Crystal & System & Theory & Remark & Result \\
\hline
anatase TiO$_2$ supercell of 8 formula units with 1 La and 1 Sb substituting for Ti & lowest arrangement found, stress-free, space group P1 & r²SCAN+rVV10 & not checked against measurements & effective coordination number of La 5.6; largest displacement of La from its ideal site 0.11 Å; mean bond length of Sb 1.975 Å; shortest bond of Sb 1.958 Å; effective coordination number of Sb 6; largest displacement of Sb from its ideal site 0.24 Å \\
P42/nmc tetragonal Hf$_{0.5}$Zr$_{0.5}$O$_2$, La on 6.25% of cation sites, compensating O vacancies on 1.56% of O sites & clamped to the polar phase's (111) plane at -3% biaxial strain, in its own lowest orientation, one quasi-random Hf15Zr15La2O63 cell & r²SCAN+rVV10 & the tetragonal cell is distorted, and is tetragonal only on average & effective coordination number of La 7.1; mean bond length of La 2.430 Å; effective coordination number of Hf 6.1; mean bond length of Hf 2.114 Å; effective coordination number of Zr 6.2; mean bond length of Zr 2.130 Å \\
non-polar orthorhombic (Pbcn) HfO2 with La on 3.12% of the cation sites and Nb on 3.12% of the cation sites & stress-free, one quasi-random Hf30LaNbO64 cell & r²SCAN+rVV10 & - & effective coordination number of La 6.0; mean bond length of La 2.355 Å; effective coordination number of Hf 5.8; mean bond length of Hf 2.081 Å; effective coordination number of Nb 5.6; mean bond length of Nb 1.986 Å \\
monoclinic (P21/c) ZrO2 with La on 6.25% of the cation sites and compensating vacancies on 1.56% of the O sites & clamped to the polar phase's (111) plane at 0% biaxial strain, in its own lowest orientation, one quasi-random Zr30La2O63 cell & r²SCAN+rVV10 & the monoclinic phase is strongly distorted & effective coordination number of La 6.2; mean bond length of La 2.369 Å; effective coordination number of Zr 6.5; mean bond length of Zr 2.129 Å; effective coordination number of O 3.3; mean bond length of O 2.130 Å \\